clean (112̄0) surface of GaN, reaction SiH4(g) → SiH3* + H* (dissociative adsorption; SiH3 goes to the N atom and H to the Ga atom) at two bonded surface atoms (bare Ga and bare N), 1.14 nm² cell by ωB97M-V//r²SCAN+rVV10 (remark: not checked against measurements) -> reactant adsorption energy (negative if bound) -0.56 eV, energy change on going from the separated reactants to the product -1.96 eV
Cl-passivated Si₀.₅Ge₀.₅(001)-(2×1) strained to the Si lattice constant (−2.0%), reaction H2(g) + Cl* → H* + HCl(g) (exchange with a surface group; the two bonds swap partners) at a surface Si atom, 2.36 nm² cell by HSE06-D3(BJ)//r²SCAN+rVV10 (remark: not checked against measurements; one random arrangement of the alloy) -> reactant adsorption energy (negative if bound) -0.05 eV, E_rxn (separated products vs. separated reactants) 0.74 eV, ΔE_rxn from the separated reactants to the adsorbed products, prior to desorption 0.53 eV, energy required to desorb the gaseous product 0.22 eV
(111)-oriented silicon in which every top surface atom carries one H atom, etch step (*Si)SiHCl2 + HCl(g) → *SiH + SiHCl3(g) (HCl breaking the last Si-Si back bond), 1.15 nm² cell by HSE06-D3(BJ)//r²SCAN+rVV10 (remark: not checked against measurements) -> E_ads of the reactant (negative if bound) -0.24 eV, energy of reaction for infinitely separated reactants and products -0.34 eV, ΔE (separated reactants → adsorbed products) -0.72 eV, E_des of the gaseous product 0.38 eV
amorphous-phase Al₂O₃, θ(F) = 7.2 nm⁻², ligand transfer F* + HCl → Cl* + HF, which hands Cl to a top Al atom (originally bonded to 2 O and 2 F), 1.11 nm² cell by r²SCAN+rVV10 (remark: not checked against measurements; one patch of a glass that a learned potential made; the surface is metastable, as it has a lower form) -> reactant adsorption energy before reaction (negative means binding) -0.60 eV, reaction energy at infinite separation of both reactants and products 0.24 eV, ΔE_rxn (separated reactants → adsorbed products, before desorption) -0.24 eV, E_des(product) 0.48 eV
α-cristobalite SiO₂(101) surface with 4.9 single silanols/nm², etch step (*O)3SnF + H2O(g) → (*O)2SnF(OH)···*OH (H2O adding across the Sn-O back bond; Sn in place of the reacting Si atom), 1.63 nm² cell by rev-vdW-DF2//r²SCAN+rVV10 (remark: not checked against measurements) -> E_ads of the reactant (negative if bound) -0.86 eV, E_rxn (product minus isolated reactants) -0.56 eV, reaction energy from separated reactants to product at the most favorable site found -0.63 eV
NH₂- and H-covered AlN(101̄0), each outermost Al bearing one NH₂ and each outermost N one H, reaction N-AlEt2* + NH3 → N-AlEt(NH2)* + C2H6 (co-reactant's ligand exchange; following N-H* + AlEt3 → N-AlEt2* + C2H6; the grafted Al is bonded to one N and one NH2 of the surface), 0.93 nm² cell by HSE06-D3(BJ)//r²SCAN+rVV10 (remark: not checked against measurements) -> reactant adsorption energy (negative if bound) -0.42 eV, E_rxn (separated products vs. separated reactants) -0.60 eV, energy of the separated products relative to the separated reactants, at the best site found -1.24 eV, ΔE_rxn from the separated reactants to the adsorbed products, prior to desorption -0.91 eV, energy required to desorb the gaseous product 0.31 eV
HfO₂(1̄11) (monoclinic, fluorinated surface, 18.3 F/nm²), ligand transfer F* + GeCl4 → Cl* + GeFCl3, which hands Cl to a top Hf atom (originally bonded to 5 F and 3 O), 1.31 nm² cell by RPBE//r²SCAN+rVV10 (remark: not checked against measurements; the starting site has a lower form; the surface is metastable, as it has a lower form) -> reactant adsorption energy before reaction (negative means binding) 0.34 eV, ΔE_rxn (separated reactants → adsorbed products, before desorption) 1.70 eV, reaction energy from the separated reactants to the separated products, in the surface's lowest form found 0.66 eV
clean amorphous InGaZnO₄ surface, etch step HF(g) → F (on 1 Zn) + H (on 1 O) (HF splitting its H-F bond, starting over Zn and O), 1.16 nm² cell by rev-vdW-DF2//r²SCAN+rVV10 (remark: not checked against measurements; one patch of a glass that a learned potential made) -> reactant adsorption energy before reaction (negative means binding) -0.48 eV, energy change from the separated reactants to the product -1.49 eV, energy of reaction ΔE_r for the same dissociation to the most energetically favorable product found (referenced to separated reactants, bonding not necessarily as written) -1.59 eV
H-terminated Ge(110), reaction SnCl4(g) + H* → SnCl3* + HCl(g) (exchange with a surface group; the two bonds swap partners) at a surface Ge atom, 1.36 nm² cell by r²SCAN+rVV10 (remark: not checked against measurements) -> reactant adsorption energy (negative if bound) -0.34 eV, E_rxn (separated products vs. separated reactants) -0.29 eV, ΔE_rxn from the separated reactants to the adsorbed products, prior to desorption -0.56 eV, energy required to desorb the gaseous product 0.27 eV
clean (101̄0) surface of InN, reaction Ga(CH3)3(g) → Ga(CH3)2* + CH3* (dissociative adsorption; Ga(CH3)2 goes to the N atom and CH3 to the In atom) at two bonded surface atoms (bare In and bare N), 1.61 nm² cell by HSE06-D3(BJ)//r²SCAN+rVV10 (remark: not checked against measurements) -> reactant adsorption energy (negative if bound) -2.03 eV, energy change on going from the separated reactants to the product -2.74 eV
β-Si3N4(0001) with 6.0 NH2 and 6.0 NH per nm², etch step (*N)2(*NH)Si(OCH3) + HF(g) → (*N)2(*NH)SiF + CH3OH(g) (HF replacing OCH3), 1.50 nm² cell by HSE06-D3(BJ)//r²SCAN+rVV10 with a CCSD(T) cluster correction (remark: not checked against measurements) -> E_ads of the reactant (negative if bound) -0.61 eV, energy of reaction for infinitely separated reactants and products -0.42 eV, ΔE (separated reactants → adsorbed products) -0.82 eV, E_des of the gaseous product 0.40 eV
InP(100)-(2×2), ending in P dimers with one H each, etch step *PH + HI(g) → I (on 1 P) + *PH-H (HI splitting its H-I bond), 1.39 nm² cell by rev-vdW-DF2//r²SCAN+rVV10 (remark: not checked against measurements) -> reactant adsorption energy before reaction (negative means binding) -0.31 eV, energy change from the separated reactants to the product 0.36 eV
GaF3(01-12) at its fivefold site, ligand transfer F* + Hacac → acac* + HF, which hands acac to a top Ga atom (originally bonded to 5 F), 2.01 nm² cell by rev-vdW-DF2//r²SCAN+rVV10 (remark: not checked against measurements) -> reactant adsorption energy before reaction (negative means binding) -1.90 eV, reaction energy at infinite separation of both reactants and products -0.87 eV, reaction energy from the separated reactants to the separated products, in the surface's lowest form found -1.01 eV
HfF₄(1̄11), ligand transfer F* + Hhfac → hfac* + HF, which hands hfac to a top Hf atom (originally bonded to 6 F), 1.78 nm² cell by HSE06-D3(BJ)//r²SCAN+rVV10 (remark: not checked against measurements) -> reactant adsorption energy before reaction (negative means binding) -0.93 eV, reaction energy at infinite separation of both reactants and products -0.52 eV, ΔE_rxn (separated reactants → adsorbed products, before desorption) -0.93 eV, E_des(product) 0.41 eV
hydrogen-passivated (2×1) reconstruction of the germanium (001) surface, outside the reaction site, reaction GeH4(g) → GeH3* + H* (dissociative adsorption; GeH3 goes to the Ge atom and H to the Sn atom) at the two atoms of one dimer (bare Ge and bare Sn), 2.56 nm² cell by RPBE//r²SCAN+rVV10 (remark: not checked against measurements) -> reactant adsorption energy (negative if bound) 0.21 eV, reaction energy at the most stable site found, from separated reactants to product -0.89 eV
otherwise H-covered 4H-SiC(0001), reaction H(g) + F* → HF(g) (abstraction by a radical) at a surface Si atom, a neighbouring Si bears H, 0.98 nm² cell by HSE06-D3(BJ)//r²SCAN+rVV10 with a CCSD(T) cluster correction (remark: not checked against measurements) -> reactant adsorption energy (negative if bound) -0.02 eV, E_rxn (separated products vs. separated reactants) 0.73 eV, ΔE_rxn from the separated reactants to the adsorbed products, prior to desorption 0.65 eV, energy required to desorb the gaseous product 0.09 eV